crystal  space group  method  remark  min. optical phonon freq. at Γ (imag. as negative) [1/cm]
MnPd2Ga  I4/mmm, tetragonal  MACE-MPA-0 (machine-learned potential)  -  102.2
Pt2Ni2Cu5Al  C2  EAM (force field)  -  68.72
Sc2AlN3  P21/m  PET-MAD-S 1.6 (machine-learned potential)  -  182.6
CsMnBiCl6  P312  MACE-MPA-0 (machine-learned potential)  -  32.47
TiAuAl  F-43m, cubic  DFT-PBEsol  -  227.8
Mg4GaSn  P4/mmm, tetragonal  SevenNet-l3i5 (machine-learned potential)  -  79.67
Fe3Ir  Pmmn  DFT-PBEsol  doubtful  133.2
Y3Pd2  P4/mbm  MEAM (force field)  -  96.39
HfFeGe  P4/nmm  MACE-MPA-0 (machine-learned potential)  -  83.36
MgAg2GeS4  I-4, tetragonal  DFT-PBEsol  -  30.47
Sc4InBiN2  P-6m2, hexagonal  DFT-PBEsol  -  47.57
Ti4AuIn3  P4/mmm  PET-OMAD-S (machine-learned potential)  -  54.97
MnIr3Al2  P-3m1  DFT-PBEsol  -  131.8
Co2PtNi4  Imm2, orthorhombic  DFT (r2SCAN)  -  52.69
Fe10Si  C2/m  MACE-MPA-0 (machine-learned potential)  -  162.9
Ge4C  C2/m, monoclinic  DFT-PBEsol  -  59.80
CsRbAuP  Ama2, orthorhombic  DFT-PBEsol  -  35.14
La3Ir2PtSn3  P-62m, hexagonal  DFT-PBEsol  -  71.40
Ag3CuIn3  P63/mmc, hexagonal  PET-OMAD-S (machine-learned potential)  -  -26.00
Hf5Zn  P4/mmm, tetragonal  MACE-MPA-0 (machine-learned potential)  -  55.36
WPt8  I4/mmm, tetragonal  PET-OMAD-S (machine-learned potential)  -  91.45
Hf4AuGeN2  P-6m2  MACE-MPA-0 (machine-learned potential)  -  41.41
Ni7Al  I4/mmm  DFT-PBEsol  -  156.6
Mg4PdAl  I422, tetragonal  EAM (force field)  -  83.49
Sb2SeTe2  C2/m  SevenNet-l3i5+D3(BJ) (machine-learned potential)  -  31.50
ordered Mg0.2Cd0.8Se0.4Te0.6  Cm, monoclinic  DFT-PBEsol  -  32.85
BaSrCa2Sb2O  I4mm, tetragonal  MACE-MPA-0 (machine-learned potential)  -  59.73
ZrV2Ru3  P4/mmm  SevenNet-0 (machine-learned potential)  -  65.65
PdCuIn4  I422, tetragonal  DFT-PBEsol  -  75.59
ordered Ca2AgIn0.5Ga0.5  R-3m, rhombohedral  PET-MAD-S 1.6 (machine-learned potential)  -  54.44
LaRhGa3  I4mm, tetragonal  PET-OMAD-S (machine-learned potential)  -  67.29
CuBiO3  P21/c  MACE-MPA-0 (machine-learned potential)  -  45.69